Calculated properties

3C-silicon carbide, migration of the zinc interstitial, 2+ charge state by RPA+ on r²SCAN's orbitals (remark: this method missed its lab check) => activation energy for 3D migration 1.91 eV
aluminum nitride, migration of the carbon interstitial, 2- charge state by CCSD(T) embedded in RPA+ (remark: In r2SCAN a form with the displaced host atom further from the guest, or the host further rearranged, lies up to 0.1 eV below the lowest compact form; this method missed its lab check) => activation energy for 3D migration 1.74 eV
monoclinic hafnium oxide, migration of the titanium interstitial, 4+ charge state by RPA+ on r²SCAN's orbitals (remark: this method missed its lab check) => diffusion barrier along [1 0 1] 2.42 eV
aluminum arsenide, V_Al-mediated Hf_Al diffusion, 2- charge state by r2SCAN => migration barrier for 3D diffusion 1.83 eV, highest saddle-point energy for solute jumps 0.53 eV
ordered zinc-blende SiGe [F4̄3m, no. 216], migration of the hafnium interstitial, 1+ charge state, unpaired electrons: 3 by HSE06 (remark: If the spin changes on the way, to 1 unpaired electrons, the barrier in r2SCAN could be as low as 1.88 eV; If the spin changes on the way, to 1 unpaired electrons, the barrier in HSE06 could be as low as 1.95 eV) => migration barrier for 3D diffusion 2.25 eV
rhombohedral lithium tantalate, migration of the hydrogen interstitial, 1+ charge state by RPA+ on r²SCAN's orbitals (remark: this method missed its lab check) => diffusion barrier along [1 1̄ 1̄] 0.54 eV
zinc telluride, migration of the lanthanum interstitial, 3+ charge state by r2SCAN (remark: The r2SCAN search in the smaller supercell gave a path whose top lies 0.3 eV above this path's highest saddle in that same cell; this method missed its lab check) => activation energy for 3D migration 0.65 eV
Pd16S7 [I-43m], S migration by the vacancy mechanism, path: the easiest by r²SCAN on a learned potential's paths => activation barrier for hopping 0.51 eV
zinc-blende boron nitride, migration of the lithium interstitial, 1+ charge state by RPA+ on HSE06's orbitals (remark: this method missed its lab check) => activation energy for 3D migration 1.81 eV
β-silicon nitride, migration of the magnesium interstitial, 2+ charge state by RPA+ on HSE06's orbitals (remark: this method missed its lab check) => diffusion barrier along [0 0 1] 0.10 eV
monoclinic zirconia, migration of the cobalt interstitial, 3+ charge state, unpaired electrons: 2 by RPA+ on r²SCAN's orbitals (remark: If the spin changes on the way, to 4 unpaired electrons, the barrier in r2SCAN could be as low as 2.93 eV; this method missed its lab check) => migration energy within the (1 0 0) plane 3.03 eV
indium phosphide, migration of the calcium interstitial, 2+ charge state by RPA+ on HSE06's orbitals => activation energy for 3D migration 1.35 eV
WS2, Fe migration by the interstitial mechanism, bulk 2H, charge 0, unpaired electrons: 2 by RPA+ on HSE06's orbitals (remark: HSE06's gap at that k-point is only 0.33 eV in one structure, and the RPA is unsure at small gaps; The program warned of gap_may_close; this method missed its lab check) => migration energy within the (0 0 1) plane 0.67 eV
diamond-cubic carbon, migration of the bromine interstitial, 1+ charge state by RPA+ on HSE06's orbitals (remark: not checked against measurements) => activation energy for 3D migration 5.44 eV
rhombohedral lanthanum aluminate, migration of the chlorine interstitial, 1+ charge state by HSE06 (remark: this method missed its lab check) => activation energy for 3D migration 2.01 eV
gallium phosphide, migration of the argon interstitial, neutral charge state by HSE06 => activation energy for 3D migration 0.90 eV
CsErS2 [P63/mmc], Cs migration by the interstitial mechanism, charge: 1, path: the easiest by r²SCAN+rVV10 on a learned potential's paths => activation barrier for hopping 0.17 eV
orthorhombic disilicon dinitride oxide, migration of the silver interstitial, neutral charge state, unpaired electrons: 1 by RPA+ on r²SCAN's orbitals (remark: The program warned of lost_moment; this method missed its lab check) => diffusion barrier along [0 0 1] 0.51 eV
zinc oxide, V_Zn-mediated Cu_Zn diffusion, 2- charge state, unpaired electrons: 1 by HSE06 => migration barrier within the (0 0 1) plane 1.15 eV, highest saddle-point energy for solute jumps 1.09 eV
β-gallium oxide, migration of the silicon interstitial, 4+ charge state by HSE06 (remark: In r2SCAN a form with the displaced host atom further from the guest, or the host further rearranged, lies up to 0.2 eV below the lowest compact form; this method missed its lab check) => diffusion barrier along [0 0 1] 1.27 eV
hcp titanium [P6₃/mmc, no. 194], V_Ti-mediated Mg_Ti diffusion by r2SCAN => migration barrier within the (0 0 1) plane 0.68 eV, highest saddle-point energy for solute jumps 0.64 eV, activation barrier for 3D migration (upper bound) 0.73 eV, activation energy of the diffusion coefficient 2.91 eV, vacancy formation energy E_f 2.34 eV, solute-vacancy binding energy (positive = attractive) 0.11 eV
ordered zinc-blende InGaAs₂, migration of the manganese interstitial, 2+ charge state, unpaired electrons: 5 by r2SCAN => migration energy within the (0 0 1) plane 0.73 eV
bulk 2H-molybdenum disulfide, migration of the lithium interstitial, 1+ charge state by HSE06 (remark: this method missed its lab check) => migration energy within the (0 0 1) plane 0.45 eV
α-quartz silica [P3₂21, no. 154], migration of the sulfur interstitial, neutral charge state by r2SCAN => migration energy barrier along the [0 0 1] direction 1.01 eV, activation barrier for 3D migration (upper bound) 1.60 eV
fluorite-type strontium chloride, strontium diffusion via vacancies, 2- charge state by r2SCAN (remark: not checked against measurements) => energy barrier of the shortest elementary jump (4.95 Å) 1.65 eV
Y2O3 [Ia-3], Na migration by the interstitial mechanism, bixbyite, charge +1 by HSE06 => migration barrier for 3D diffusion 1.08 eV
bixbyite indium oxide, V_In-mediated Hf_In diffusion, 2- charge state by RPA+ on HSE06's orbitals (remark: r2SCAN's value in the smaller cell, where this and the later corrections are taken, differs from the larger cell's by 0.22 eV; this method missed its lab check) => activation energy for 3D migration 3.10 eV
rutile tin dioxide [P4₂/mnm, no. 136], migration of the iron interstitial, 2+ charge state, unpaired electrons: 4 by HSE06 (remark: In r2SCAN, at the highest saddle, a mostly filled level lies 0.29 eV above the host's conduction edge, so with that method's gap the defect may not hold this charge there) => migration energy barrier along the [0 0 1] direction 0.44 eV
rutile titanium dioxide [P4₂/mnm, no. 136], V_O-mediated C_O diffusion, neutral charge state by HSE06 (remark: The test that the top is a first-order saddle didn't settle) => migration barrier for 3D diffusion 1.49 eV, highest saddle-point energy for solute jumps 1.25 eV
corundum alumina, migration of the sulfur interstitial, 2+ charge state by RPA+ on r²SCAN's orbitals (remark: this method missed its lab check) => activation energy for 3D migration 2.33 eV
germanium, migration of the hydrogen interstitial, 1- charge state by HSE06 => migration barrier for 3D diffusion 0.64 eV
Pt [Fm-3m], Mn migration by the vacancy mechanism, fcc, on Pt's site, paired with a vacancy of Pt by r2SCAN (remark: In r2SCAN the guest polarises the host, so that the supercell has 16 Bohr magnetons at the lowest form, and 8 at the saddle) => migration barrier for 3D diffusion 1.24 eV, highest saddle-point energy for solute jumps 0.96 eV, activation energy of the diffusion coefficient 1.85 eV, vacancy formation energy E_f 0.58 eV, solute-vacancy binding energy (positive = attractive) -0.02 eV